DFT results

Calculations on Ir at an interstitial site in beta-Si3N4 (lowest-energy configuration for each charge state) with DFT (r2SCAN) (remark: the supercell may bias an open shell's anisotropy; not checked against measurements) yield a formation energy shift per percent of tensile biaxial (001) strain, q = +1, at E_F = E_V of -74 meV/% and a formation energy change per unit tensile strain under [100] uniaxial stress, q = +1, E_F at the valence band maximum of -21 meV/%. With r²SCAN+rVV10, we obtain for the reaction Hf(NMe2)4 → Hf(NMe2)3* + NMe2* (dissociative adsorption) on bare Mo(110) (1.12 nm² cell) (remark: this method missed its lab check on barriers; a higher saddle may lie on the way; the saddle covers only a later part of the step) an E_a from the adsorbed state of 0.52 eV, a transition state energy with respect to the isolated reactants of -3.20 eV and a reverse barrier of 0.64 eV. Calculations on Ba-substituted perovskite SrTiO3 (3 Ba on Sr sites per 4 formula units) (lowest arrangement found, (111) film at +2% biaxial strain, space group Pm, pseudocubic axes a ≤ b ≤ c) with PBEsol on r²SCAN+rVV10 geometries (remark: not checked against measurements; for one orientation of the dopants) yield an average Born effective charge of Ba along the a axis of 2.77 e, a bb component of the Born effective charge tensor averaged over Ba sites of 2.78 e, a ⟨Z*_cc⟩ of Ba of 2.78 e, an average Born effective charge of Sr along the a axis of 2.61 e, a bb component of the Born effective charge tensor averaged over Sr sites of 2.61 e and a ⟨Z*_cc⟩ of Sr of 2.61 e. Calculations on a gain peak (mostly the Ge-H stretch of GeH bonded to two Ge) in the infrared difference spectrum (after less before, reacting groups only, field normal to the surface, 20 cm-1 line width) of the step H* + H* → H2(g) (with both atoms from the first of two neighbouring top atoms that aren't dimerised (GeH-H and GeH-H); each site atom also has an outer H) on H-covered Ge(001)-2×1 (2.6 nm² cell) with r²SCAN+rVV10 (remark: the product may have lower forms) yield a harmonic normal-mode frequency of 2056 cm⁻¹. With HSE06-D3(BJ)//r²SCAN+rVV10, we obtain for the reaction O-H* + Hf(NMe2)4 → O-Hf(NMe2)3* + HNMe2 (Hf(NMe2)4 = tetrakis(dimethylamido)hafnium) at a full inhibitor layer of aniline (bound by aniline + OH* → C6H6N* + H2O; 2.7 per nm²) on amorphous MoO3 with an OH density of 4.1 nm⁻², as a model of native Mo oxide (surface cell area 1.46 nm²) (remark: not checked against measurements; a structure isn't fully relaxed; one patch of a glass that a learned potential made) an energy of the separated products relative to the separated reactants of -2.07 eV. With LDA on rescaled PBEsol geometries, we obtain for the (2 -1 1) surface plane of RuAl [Pm-3m, #221] (unreconstructed, vicinal to Al-ended (100), second lowest-energy edge termination in PBEsol at midway chemical potentials, whose least coordinated atom is Al with 4 neighbours, with 1 more Al atom per period than the crystal and its terraces would have) (remark: not checked against measurements) a surface energy γ (chemical potentials midway between the pure elements' limits) of 2.5 J/m^2. Calculations on tetragonal (P42/nmc) ZrO2 with La on 18.8% of the cation sites and compensating vacancies on 4.69% of the O sites (stress-free, one quasi-random Zr26La6O61 cell) with DFT-PBEsol (remark: the same calculation in r2SCAN+rVV10 missed its lab check; the tetragonal cell is distorted, and is tetragonal only on average; nearer to cubic than to tetragonal) yield an average low-frequency dielectric constant at constant strain of 33.6, a minimum principal value of the static relative permittivity tensor at fixed strain of 29.4, an intermediate principal clamped static permittivity ε^S of 31.4 and a highest principal static k value at fixed strain of 40.0. Calculations on CaIr3Si7 [R-3c, #167] (at the r2SCAN equilibrium geometry) with hybrid DFT (HSE06) yield a ⟨v_F⟩ of 4.61 ×10⁵ m/s. With DFT (r2SCAN), we obtain for an O atom (bonded to 3 Ga; to 1 In and 3 Ga without the defect; 3.28 Å from the defect) at an O vacancy holding one H (charge -1; as H on metal; the missing O was bonded to 3 Ga; nearest metals Ga at 1.5 Å, Ga at 1.6 Å, Ga at 2.1 Å, Ga at 2.7 Å and Ga at 3.4 Å) in amorphous In-Ga-Zn oxide (In:Ga:Zn = 1:4:1) (remark: such values missed their lab check; a learned potential made the glass; metals trap two of the electrons, and in HSE06 such forms are almost never as stable as charge +1) a C_Q(¹⁷O) of 3.28 MHz and an electric field gradient asymmetry parameter of 0.47. With RPBE//rev-vdW-DF2, we obtain for the reaction MoF6* → MoF5* + F* on Si-terminated tetragonal MoSi2(112) precovered with 16.9 Si per nm² (1.24 nm² cell) (remark: the layer has a lower arrangement that the search missed; the surface itself rearranges; counts from the reactant's rearranged layer; only an estimate, as no saddle converged; the clean surface's value is doubtful; further bonds break past the saddle; the top lies below the separated reactants or products) a coverage-induced shift of the transition-state energy from its clean-surface value, both relative to the gas phase of -0.39 eV. Calculations on the reaction AlBr3(g) → AlBr2(g) + Br(g) with r²SCAN-D4//ωB97X-D3(BJ) (remark: not checked against measurements) yield a 0 K bond dissociation energy of 4.13 eV. With ωB97M-V//ωB97X-D3(BJ), we obtain for gaseous La(NH2) (name: amidolanthanum) (remark: not checked against measurements) an AIE of 5.28 eV, an EA_v of 0.31 eV, an EA (adiabatic) of 0.36 eV and a first VDE of the corresponding monoanion of 0.44 eV. Calculations on an isolated neutral Nb–Ag atom pair (lowest-energy state found, with respect to the isolated atoms) with scalar-relativistic LDA (remark: not checked against measurements) yield a pair potential V(r) at r = 0.7 Å of 938.4 eV, a pair potential V(r) at r = 0.8 Å of 550.2 eV, a pair potential V(r) at r = 0.9 Å of 326.9 eV, a pair potential V(r) at r = 1 Å of 199.7 eV, a pair potential V(r) at r = 1.1 Å of 124.9 eV and a pair potential V(r) at r = 1.2 Å of 79.26 eV. Calculations on solid Ti(C7H7)(C5H4Me) (C7H7 has SMILES C1=CC=C[CH-]C=C1) (molecular crystal, space group P21/c, 4 formula units per primitive cell, hypothetical packing copied from the Zr analogue) with rev-vdW-DF2 (remark: this method missed its lab check on differences between like compounds; probably too high, as the crystal has no thermal expansion or disorder; a very soft mode may overstate the entropy and pressure) yield a S_gas − S_solid at 298 K and 1 bar of 201 J/(mol K). With ωB97M-V//ωB97X-D3(BJ), we obtain for the reactant complex of the gas-phase oxidative addition Pt(acac)2 + HCl → PtH(acac)2Cl (singlet; acac: acetylacetonate) (remark: not checked against measurements) an enthalpy relative to the separated reactants at 298 K of -28.9 kJ mol⁻¹. With DFT (r2SCAN), we obtain for a Ga-on-Al substitution in ordered Sc0.125Al0.875N [Cm, #8] (ordered alloy, Wyckoff position 2a, coordinated by 4 N at an average distance of 1.91 Å) (remark: this charge state isn't settled) a nearest-neighbour distance d_NN of Ga (neighbour: N), charge +1 of 1.92 Å and an off-centre displacement of the Ga atom at charge +1 of 0.06 Å. With transition-state theory on HSE06-D3(BJ)//r²SCAN+rVV10, we obtain for the reaction nPrCOOH → C4H7O2* + H* (by O-H scission, opening one of the surface's Si-O bonds; nPrCOOH = butanoic acid) on SiOCH model surface of methylated a-SiO2 (2.8 Si-CH3/nm², 1.4 OH/nm²) (1.45 nm² surface unit cell, gas-phase pressure of 10 Pa) (remark: r2SCAN+rVV10 missed its lab check on sticking probabilities; one patch of a glass that a learned potential made; the product can fall back, so it assumes a further step that takes 1 s; the slab may have a lower form; with estimated vibrations) a common logarithm of the net per-site reaction rate in s⁻¹ at 150 °C, competition from other reactions ignored of -14.3, a common logarithm of the net per-site reaction rate in s⁻¹ at 250 °C, competition from other reactions ignored of -14.4, a common logarithm of the net per-site reaction rate in s⁻¹ at 350 °C, competition from other reactions ignored of -14.5 and a common logarithm of the net per-site reaction rate in s⁻¹ at 450 °C, competition from other reactions ignored of -14.5. With rev-vdW-DF2//r²SCAN+rVV10, we obtain for the reaction Hf(NEtMe)4 → Hf(NEtMe)3* + NEtMe* (Hf(NEtMe)4 = tetrakis(ethylmethylamido)hafnium) at a full inhibitor layer of acetylacetone (enol) (bound by Hacac → C5H7O2* + ½ H2; 2.7 per nm²), less one molecule per cell, on Cu (111), bare (surface cell area 1.48 nm²) (remark: not checked against measurements; an unconfirmed saddle; the inhibitors move aside, over an unknown barrier) a TS energy relative to separated reactants of 0.49 eV, an activation barrier relative to the adsorbed state of 1.46 eV and a change in transition-state energy due to the inhibitor (inhibited − uninhibited, most favorable site on each) of 1.36 eV. With B3LYP-D4/C-PCM, we obtain for the second transition state in the aqueous cleavage of the Si-O bond of Si(OH)-O at a corner of the prism Si6O9, on the edge between its two triangles, whose other corners bear H (a cluster model of SiO2) by HF with H3O⁺ (3 further explicit waters, etchant at 1 mol/L, its parts already together, associative path; at this point: Si-O breaks and H transfer) a d(Si–O) for the bond to the leaving group of 1.929 Å and an imaginary frequency (absolute value) of 446 cm⁻¹. Calculations on hexafluorobutadiene adsorbed on bare NiAl(110) (coverage 1.08 per nm², reacted: split into 2 × F (on Al) and C4F4 (on Al and Ni), 2 C-F bonds opened) with vdW-DF2 (remark: the same calculation in r2SCAN+rVV10 missed its lab check; other products may be lower) yield a reaction energy for chemisorption from the gas, with reaction at the surface (negative = exothermic) of -4.22 eV. Calculations on gaseous Ga(OMe)3 (name: trimethoxogallium) with binary-encounter-Bethe (BEB) theory on Hartree-Fock orbitals with an ωB97M-V threshold (remark: not checked against measurements) yield a ⟨σ_ion v⟩ for Maxwellian electrons at kT_e = 2 eV of 2.3e-16 m³/s, a ⟨σ_ion v⟩ for Maxwellian electrons at kT_e = 3 eV of 2.1e-15 m³/s, a ⟨σ_ion v⟩ for Maxwellian electrons at kT_e = 5 eV of 1.5e-14 m³/s and a ⟨σ_ion v⟩ for Maxwellian electrons at kT_e = 10 eV of 9e-14 m³/s. Calculations on the elementary step CH3CCH* + * → CH2CCH* + H* on NiSi2(111) with Si termination with RPBE//rev-vdW-DF2 (remark: not checked against measurements) yield a ΔE_r (each adsorbed species calculated separately) of 0.44 eV. With RPBE ΔSCF on r²SCAN+rVV10 geometries, we obtain for a Hf atom (bonded to 2 Cl and 10 C) of gaseous dichlorobis(cyclopentadienyl)hafnium (HfCp2Cl2) (isolated molecule) (remark: its lab check passed, but lacked some of these elements; less sure for a transition metal in a compound) a Hf 4f7/2 binding energy shift relative to Hf bonded to 4 Cl in gas-phase HfCl4 of -1.97 eV. With DFT (r2SCAN), we obtain for an O atom (bonded to 2 In and 1 Zn; to 2 In and 2 Zn without the defect; 3.47 Å from the defect) at interstitial H (charge -1; as a hydroxyl; nearest metals Ga at 2.4 Å, Zn at 2.5 Å, Zn at 2.5 Å, Zn at 2.7 Å and Ga at 2.7 Å) in amorphous In-Ga-Zn oxide (In:Ga:Zn = 1:3:2) (remark: such values missed their lab check; a learned potential made the glass; metals trap two of the electrons, and in HSE06 such forms are almost never as stable as charge +1; includes a lasting rearrangement of the glass) a C_Q(¹⁷O) of 4.04 MHz and an electric field gradient asymmetry parameter of 0.38.